formula; symmetry; theory; spin moment of Zr [μB]
ZrCl3; P63/mcm; r²SCAN-L; 0.00